First-principles data

## amorphous Ga-Zn-O with Ga:Zn = 1:1, O atom (neighbours Ga at 1.84 Å (which has 4 O), Ga at 1.89 Å (4 O), Zn at 2.03 Å (4 O)), pristine structure from quench run 8
HSE06 ΔSCF on r2SCAN geometries results
remark: not checked against measurements; a learned potential made the glass
O 1s XPS binding energy shift vs. the mean over O atoms in the defect-free film: 0.30 eV

## amorphous In-Ga-Zn oxide (In:Ga:Zn = 3:2:1), O atom (neighbours Ga at 1.95 Å (which has 3 O), In at 2.14 Å (5 O), In at 2.15 Å (6 O), In at 2.36 Å (6 O); 3.03 Å from the defect) at an O vacancy holding one H (charge +1; as H on metal; the missing O was bonded to 1 In, 1 Ga and 2 Zn; nearest metals Ga at 1.9 Å, Zn at 2.3 Å, In at 2.5 Å, Zn at 2.6 Å and Ga at 3.2 Å)
HSE06 ΔSCF on r2SCAN geometries results
remark: not checked against measurements; a learned potential made the glass; includes a lasting rearrangement of the glass; without the cell's charged background, about 0.2 eV higher per unit of positive charge
O 1s XPS binding energy shift vs. the mean over O atoms in the defect-free film: 0.82 eV

## HfO₂/Si(001) stack, O atom (bonded to 3 Hf at 2.06 to 2.14 Å; 1.9 Å from the defect's centre; 6.9 Å into the amorphous HfO2 from the interface) at an O vacancy (charge +2; 6.6 Å into the amorphous HfO2 from the interface) in a stack
HSE06 ΔSCF results
remark: atoms' shifts narrowly missed their lab check; one small model of the interface; not converged with the cell's size
O 1s core-level shift relative to the same atom in the defect-free structure: 0.81 eV

## romarchite (SnO), Hᵢ–F_O center, charge +2, atom: O with 1 H at 0.99 Å, 3 Sn at 2.26 to 2.39 Å and 1 F at 2.51 Å, 1.0 Å from the defect
r2SCAN ΔSCF results
remark: such values missed their lab check
binding-energy shift of the O 1s photoemission peak from its position in the defect-free material: 1.80 eV
O 1s initial-state CLS vs. defect-free bulk: 1.22 eV
final-state contribution to the O 1s core-level shift relative to the perfect crystal: 0.58 eV

## amorphous In-Ga-Zn oxide (In:Ga:Zn = 3:1:1), O atom (neighbours Ga at 1.83 Å (which has 4 O), In at 2.09 Å (6 O), In at 2.27 Å (6 O); 2.55 Å from the defect) at an O vacancy with one H 2.1 Å away (charge -1; as H on metal; the missing O was bonded to 1 In and 3 Zn; the metals nearest to the vacant site are Zn at 1.6 Å, Zn at 1.9 Å, In at 2.0 Å, Zn at 2.7 Å and Zn at 3.3 Å)
LAK ΔSCF on r2SCAN geometries results
remark: not checked against measurements; a learned potential made the glass; it may ionize in a larger cell; metals trap two of the electrons, and in HSE06 such forms are almost never as stable as charge +1; without the cell's charged background, about 0.2 eV higher per unit of positive charge
O 1s XPS binding energy shift vs. the mean over O atoms in the defect-free film: -0.33 eV

## N-incorporated SiO₂ on the polar surfaces of 4H-SiC, O atom (bonded to 2 Si at 1.59 to 1.61 Å with an angle of 137°; 3.7 Å from the defect's centre; 3.1 Å into the amorphous SiO2 from the interface at the Si face (0001) of 4H-SiC) at a Si dangling bond (backed by three C) with added F (charge 0; at the interface at the Si face (0001) of 4H-SiC) in a stack
PBEsol ΔSCF on HSE06 geometries results
remark: atoms' shifts narrowly missed their lab check; one small model of the interface
EB − ⟨EB⟩ for O 1s (average taken inside the amorphous SiO₂ without the defect): -0.32 eV
ΔE_init(O 1s) relative to the mean binding energy inside defect-free a-SiO₂: -0.20 eV
final-state term in ΔEB(O 1s), taking the interior mean of the defect-free amorphous SiO₂ as zero: -0.12 eV

## Mo(110)–amorphous Al₂O₃–Mo(110) junction with O added at an areal density of 6.2 nm⁻², O atom (bonded to 1 Al at 1.76 Å and 2 Mo at 2.06 to 2.10 Å; 3.6 Å from the defect's centre; 1.9 Å into the amorphous Al2O3 from the electrode's outer plane) at interstitial C (in the electrode's outer plane) in a stack
r2SCAN ΔSCF results
remark: atoms' shifts narrowly missed their lab check; one small model of the interface; the stack has a lower, rebuilt form; includes a wider rearrangement of the stack
O 1s core-level shift relative to the same atom in the defect-free structure: -0.67 eV

## amorphous In-Ga-Zn-O (In:Ga:Zn = 1:1:2), O atom (of a hydroxyl; neighbours Zn at 1.98 Å (which has 4 O), In at 2.27 Å (5 O), In at 2.31 Å (5 O); H at 0.988 Å; 0.99 Å from the defect) at two interstitial H from a split H2 (charge 0; as one H on metal and a hydroxyl; the metals nearest to either H are Zn at 1.6 Å, Zn at 2.5 Å, In at 2.6 Å, In at 2.6 Å and In at 2.8 Å)
LAK ΔSCF on r2SCAN geometries results
remark: a learned potential made the glass
O 1s XPS binding energy shift vs. the mean over O atoms in the defect-free film: 1.10 eV

## clean (0001) surface of hexagonal La₂O₃, surface O atom (bonded to 3 La, and to N of the adsorbate; 0.6 Å above the adsorbate-free surface's top heavy atom) beside reacted NF3 (split into NO (with O from the slab, on La and O) and 3 × F (on La)), areal coverage of 0.83 per square nanometer
HSE06 ΔSCF on r2SCAN+rVV10 geometries results
remark: its lab check passed, but had no case like this; the substrate's O line converged slowly; other products may be lower; a little less sure, as it converged slowly
O 1s chemical shift referenced to the substrate's own O 1s line: 3.80 eV

## amorphous In-Ga-Zn-O (In:Ga:Zn = 2:3:1), O atom (of those within 4 Å) whose 1s level changes most at an O vacancy holding two H (charge 0)
r2SCAN ΔSCF results
remark: not checked against measurements; a learned potential made the glass; some sites include a lasting rearrangement of the glass
average O 1s binding energy shift of 8 sites with respect to the O average in the defect-free film: -0.14 eV
lowest O 1s core-level shift among 8 sites, relative to the mean O 1s binding energy of the defect-free film: -1.12 eV
ΔBE(O 1s) relative to the O mean in the defect-free film (max of 8 sites): 0.30 eV
1σ of the O 1s CLS (N = 8 sites): 0.44 eV

## bare α-Al2O3(0001), O atom (in C11H10Co2O5; bonded to C; one of 5 alike) of the adsorbed product of the step CCTBA → CO* + C11H10Co2O5* (CCTBA dissociates at its Co-C bond), coverage 0.73 per nm²
PBEsol ΔSCF on r2SCAN+rVV10 geometries results
remark: not checked against measurements; the product may have lower forms; less sure, as electrons probably drifted into a level that the hole pulls down
core-level O 1s binding-energy shift (relative to O bonded to C in gaseous CCTBA): -1.22 eV

## bare β-Ga2O3(010), O atom (bonded to C, and to Ga of the surface) of intact adsorbed acetylacetone (enol), coverage 0.73 per nm²
HSE06 ΔSCF on r2SCAN+rVV10 geometries results
remark: not checked against measurements; the surface is metastable, as it has a lower form; at best metastable, as a reacted form is lower; a bond of the surface opens
O 1s binding energy shift relative to O bonded to C in gas-phase acetylacetone: 0.57 eV

## amorphous In-Ga-O with In:Ga = 1:2, O atom (neighbours Ga at 1.81 Å (which has 4 O), Ga at 1.85 Å (4 O), Ga at 1.91 Å (4 O)), pristine structure from quench run 7
HSE06 ΔSCF on r2SCAN geometries results
remark: not checked against measurements; a learned potential made the glass
O 1s XPS binding energy shift vs. the mean over O atoms in the defect-free film: 0.42 eV

## amorphous Hf₀.₅Zr₀.₅O₂ film on amorphous SiO₂, O atom (bonded to 1 Si at 1.64 Å, 1 Hf at 2.21 Å and 1 Zr at 2.21 Å; 4.5 Å from the defect's centre; 0.9 Å into the amorphous Hf0.5Zr0.5O2 from the interface) at an O vacancy (charge 0; 3.1 Å into the amorphous SiO2 from the interface) in a stack
HSE06 ΔSCF results
remark: atoms' shifts narrowly missed their lab check; one small model of the interface
O 1s core-level shift relative to the same atom in the defect-free structure: -0.02 eV

## amorphous InGaZnO4 (cooled at 3 K/ps), O atom (of a hydroxyl; neighbours Zn at 1.90 Å (which has 4 O), Zn at 1.95 Å (4 O), Zn at 2.03 Å (5 O); H at 1.032 Å; 1.03 Å from the defect) at interstitial H (charge +1; as a hydroxyl; nearest metals Zn at 2.3 Å, Zn at 2.4 Å, Zn at 2.5 Å, Ga at 2.6 Å and In at 2.9 Å)
r2SCAN ΔSCF results
remark: a learned potential made the glass; includes a lasting rearrangement of the glass; without the cell's charged background, about 0.2 eV higher per unit of positive charge
O 1s XPS binding energy shift vs. the mean over O atoms in the defect-free film: 1.09 eV

## amorphous In-Ga-O with In:Ga = 1:1, O atom (neighbours Ga at 1.88 Å (which has 4 O), Ga at 1.91 Å (4 O), In at 2.18 Å (5 O), In at 2.26 Å (5 O)), pristine structure from quench run 8
HSE06 ΔSCF on r2SCAN geometries results
remark: not checked against measurements; a learned potential made the glass
O 1s XPS binding energy shift vs. the mean over O atoms in the defect-free film: 0.97 eV

## hydroxylated monoclinic HfO2(-111), with 2.3 terminal OH and 2.3 bridging OH per nm², O atom (bonded to H and C, and to Hf of the surface; donating 2 H bonds to O) of intact adsorbed 2,2,6,6-tetramethyl-3,5-heptanedione (enol), coverage 0.57 per nm²
r2SCAN ΔSCF on r2SCAN+rVV10 geometries results
remark: not checked against measurements; at best metastable, as a reacted form is lower
core-level O 1s binding-energy shift (relative to O bonded to H and C in gaseous Hthd): 0.63 eV
initial-state part of the O 1s shift (relative to O bonded to H and C in gaseous Hthd): 1.77 eV
final-state (screening) part of the O 1s shift (relative to O bonded to H and C in gaseous Hthd): -1.14 eV

## amorphous In-Ga-Zn-O (In:Ga:Zn = 2:1:3), O atom (of a hydroxyl; neighbours Zn at 2.06 Å (which has 4 O), In at 2.08 Å (5 O), Zn at 2.14 Å (5 O); H at 1.037 Å; 1.04 Å from the defect) at interstitial H (charge +1; as a hydroxyl; nearest metals In at 2.4 Å, Zn at 2.4 Å, Zn at 2.5 Å, Zn at 2.6 Å and Zn at 2.7 Å)
LAK ΔSCF on r2SCAN geometries results
remark: a learned potential made the glass; without the cell's charged background, about 0.2 eV higher per unit of positive charge
O 1s XPS binding energy shift vs. the mean over O atoms in the defect-free film: 1.15 eV

## amorphous In-Ga-O with In:Ga = 2:1, O atom (neighbours In at 2.06 Å (which has 6 O), In at 2.18 Å (6 O), In at 2.24 Å (6 O), In at 2.48 Å (5 O); 2.58 Å from the defect) at an O vacancy holding one H (charge +1; as H on metal; the missing O was bonded to 2 In and 1 Ga; nearest metals Ga at 1.9 Å, In at 2.1 Å, In at 2.7 Å, In at 3.3 Å and In at 3.5 Å)
HSE06 ΔSCF on r2SCAN geometries results
remark: not checked against measurements; a learned potential made the glass; without the cell's charged background, about 0.2 eV higher per unit of positive charge
O 1s XPS binding energy shift vs. the mean over O atoms in the defect-free film: 0.17 eV

## clean (111) surface of iridium, O atom (in C2CoNO3; bonded to N) of reacted Co(CO)3(NO) (split into C2CoNO3 (on Ir) and CO (on Ir)), areal coverage of 0.98 per square nanometer
RPBE ΔSCF on r2SCAN+rVV10 geometries results
remark: not checked against measurements; other products may be lower
ΔBE(O 1s) vs. O bonded to N in Co(CO)₃(NO)(g) (adsorbate-free surface work function Φ added): -3.43 eV

## wurtzite BeO, Hᵢ–F_O center, charge -2, atom: O with 3 Be at 1.57 to 1.58 Å, 3.7 Å from the defect
r2SCAN ΔSCF results
remark: such values missed their lab check
binding-energy shift of the O 1s photoemission peak from its position in the defect-free material: -2.09 eV
O 1s initial-state CLS vs. defect-free bulk: -2.04 eV
final-state contribution to the O 1s core-level shift relative to the perfect crystal: -0.05 eV

## bare (110) surface of rutile TiO₂, O atom (in C5H7O2; bonded to C, and to Ti of the surface; one of 2 alike) of reacted acetylacetone (enol) (split into C5H7O2 (on Ti) and H (on O)), areal coverage of 0.87 per square nanometer
HSE06 ΔSCF on r2SCAN+rVV10 geometries results
remark: not checked against measurements; other products may be lower
O 1s binding energy shift relative to O bonded to C in gas-phase acetylacetone: 0.27 eV

## amorphous HfO₂ film on amorphous InGaZnO₄, O atom (bonded to 1 H at 0.98 Å and 2 Hf at 2.09 to 2.31 Å; bonded to the added H; 4.1 Å into the amorphous HfO2 from the interface) at an O vacancy with added 2 H (charge +4; 5.3 Å into the amorphous HfO2 from the interface) in a stack
r2SCAN ΔSCF on HSE06 geometries results
remark: atoms' shifts narrowly missed their lab check; one small model of the interface; includes a wider rearrangement of the stack; the passivant doesn't stay bonded at the defect
EB − ⟨EB⟩ for O 1s (average taken inside the amorphous HfO₂ without the defect): 1.95 eV

## HfO₂/SiO₂/Si(001), O atom (bonded to 1 Si at 1.57 Å and 1 Hf at 1.99 Å with an angle of 127°; 2.5 Å from the defect's centre; 0.3 Å into the amorphous HfO2 from the SiO2/HfO2 interface nearest the channel's upper face) at an O vacancy (charge 0; 2.7 Å into the amorphous HfO2 from the SiO2/HfO2 interface nearest the channel's upper face) in a stack
HSE06 ΔSCF results
remark: atoms' shifts narrowly missed their lab check; one small model of the interface
O 1s core-level shift relative to the same atom in the defect-free structure: 0.03 eV